First-principles data

* Ga7P6Sb [R3m], neutral Ga vacancy (site 4 of 7), 42-site supercell: PBEsol (remark: doubtful) total magnetization of the cell 0.251 μ_B, maximum local spin moment 0.049 μ_B
* Cs2ZnPo2 [C2/c], substitutional Ba impurity at the Cs site, substitution level 1/12: r2SCANh (remark: doubtful) total magnetization of the cell 0.500 μ_B, maximum local spin moment 0.156 μ_B
* Y3ScO6 [R-3], substitutional Mn impurity at the Y site, with 16.7% manganese: r2SCAN total magnetization of the cell 4 μ_B, maximum local spin moment 3.473 μ_B
* Al5P4Sb [I-4], neutral Al-on-Sb antisite, 40-atom cell: rMS-RPBEl total magnetization of the cell 1.997 μ_B, maximum local spin moment 0.165 μ_B
* congolite (iron chlorine boracite), neutral B vacancy (site 2 of 3), 48-site supercell: LDA total magnetization of the cell 27 μ_B, maximum local spin moment 3.317 μ_B
* ZrSnS3Se [Pmn21], neutral Zr interstitial, 24-site supercell: r2SCAN+D3(BJ) (remark: doubtful) total magnetization of the cell 0.444 μ_B, maximum local spin moment 0.062 μ_B
* stannite Cu2CdSiTe4, substitutional Sb impurity at the Cd site, substitution level 1/4: r2SCAN (remark: doubtful) total magnetization of the cell 0.185 μ_B, maximum local spin moment 0.066 μ_B
* Cs5Nb2S4Cl9 [Immm], substitutional Zr impurity at the Nb site, substitution level 1/4: r2SCAN+D3(BJ)-ATM total magnetization of the cell 1 μ_B, maximum local spin moment 0.586 μ_B
* Cu2InAlO4 [C2/m], neutral Al vacancy, 32-site supercell: r2SCAN total magnetization of the cell 3 μ_B, maximum local spin moment 0.311 μ_B
* Zr6CI12 [R-3], neutral H interstitial, 38-site supercell: AK13 total magnetization of the cell 1 μ_B, maximum local spin moment 0.238 μ_B
* Fe9PtNi2 [P4/mmm], substitutional Cu impurity at the Fe site (next to 8 Fe), substitution level 1/18: SOGGA (remark: doubtful: the cells may differ in a second way, such as a distortion that only some of them made, so their differences needn't come from the stated change) total magnetization of the cell 42.61 μ_B
* BaV3O8 [P21/m], substitutional La impurity at the Ba site, substitution level 1/4: r2SCAN total magnetization of the cell 5 μ_B, maximum local spin moment 0.870 μ_B